Simulation summary

According to GGA-PBEsol, Pd<sub>3</sub>Ni<sub>4</sub>Ge<sub>4</sub>Si in I4mm (ε<sub>biax</sub> = +1% in the (001) plane) has a volume of 13.7 Å3/atom.
According to EAM (force field), L12 PdAu<sub>3</sub> (uniaxial strain ∥ [001]: +3%, transverse dimensions constant) has a lowest zone-center optical phonon frequency (negative if imaginary) of 72.76 1/cm.
According to r²SCAN, In<sub>2</sub>GaP<sub>3</sub> in P3m1 has a polycrystalline shear modulus in the Voigt-Reuss-Hill approximation of 39.43 GPa, a Hill Young's modulus E<sub>H</sub> of 100.2 GPa, an elastic tensor component C<sub>11</sub> of 130.8 GPa, an elastic tensor component C<sub>12</sub> of 45.56 GPa and an elastic tensor component C<sub>13</sub> of 39.01 GPa.
At the HSE level, diamond cubic Si in Fd-3m shows a calculated direct band gap of 3.370 eV. In experiments on it, the smallest direct gap is 3.5 eV (approximate value).
According to GGA-PBE, NbZrO<sub>4</sub> in Pc has a density of 5.970 g/cm³, a mean nearest-neighbour (NN) spacing of 2.077 Å, an a of 5.129 Å, a length of lattice vector b of 5.154 Å, a c lattice constant of 5.335 Å and a β (conventional cell) of 101.8 degrees.
According to SCAN, In<sub>2</sub>Al<sub>3</sub>P<sub>3</sub>As<sub>2</sub> in R3m (ε<sub>biax</sub> = +0.8% in the (0001) plane) has a conduction-band effective mass of 0.36 m₀.
At the GGA-PBE level, Sn<sub>3</sub>Ge<sub>3</sub>P<sub>8</sub> in R3 (remark: without LO-TO splitting) shows a highest Γ-point phonon frequency of 340 1/cm.
According to optB88-vdW, VPtSe4 in C2/m has a density of electronic states g(E) within roughly 0.2 eV on either side of the Fermi level of 0.413 states/eV per atom, a spin polarization around the Fermi energy of 60.65 % and a largest atomic spin magnetic moment of 1.278 μ_B.
According to PET-OMAD-S (machine-learned potential), AlBAsSb in R3m has an elastic tensor component C<sub>44</sub> of 41.18 GPa, a Poisson's ratio (Voigt–Reuss–Hill average) of 0.248, an empirically estimated Vickers hardness of 7.272 GPa, a v<sub>L</sub> (polycrystal) of 5.500 km s⁻¹, a transverse wave speed c<sub>T</sub> in a polycrystalline solid of 3.183 km s⁻¹ and a Debye temperature from elastic constants of 384.5 K.
At the PBE0@PBE level, GeBi<sub>3</sub>SbS<sub>7</sub> in P3m1 shows a calculated VBM–CBM gap of 1.53 eV.
According to GGA-PBEsol, ZnGeAs2 in R3m (+5.4% shear strain between [1-100] and [0001]) has a strain energy per atom of 5.706 meV/atom and a shear stress σ<sub>s</sub> of 1.458 GPa.
At the PBE+D3(BJ) level, Zr<sub>2</sub>Se<sub>3</sub>S in Cm (+1% biaxial (100) strain at constant perpendicular cell length) (remark: doubtful: the gap is so narrow that the bands may be inverted) shows a conduction-band effective mass of 0.48 m₀.